Within DFT (r2SCAN), the HfN₂Ta(101̄4) surface (space group R3̄m, No. 166) is found to have a r2SCAN E_ads(CH₄, molecular) of -0.14 eV.
the AuCuGd₂Pb₂(101̄2) surface (space group P3m1, No. 156) was studied in DFT (r2SCAN), where its r2SCAN E_ads(CH₄, molecular) equals -0.25 eV.
Within DFT (r2SCAN), the LaPRh(112) surface (space group I4₁md, No. 109) is found to have a r2SCAN E_ads(CH₄, molecular) of -0.18 eV and an E_ads(dissociated CH₄, adjacent fragments, r2SCAN) of -0.08 eV.
the GaGeIrNi(101̄1) surface (space group R3, No. 146) was studied in DFT (r2SCAN), where its r2SCAN E_ads(CH₄, molecular) equals -0.14 eV.